Compound & Space group & Case & Functional & Remark & Maximum zone-center phonon frequency (no LO-TO splitting) [cm^-1] \\
\hline
YZrF6 & No. 225 & +1.5% uniaxial strain along [110], other dimensions held & r2SCAN & without LO-TO splitting & 518 \\
ordered Sn0.1Ge0.9 & No. 160 & - & r2SCAN & without LO-TO splitting & 288 \\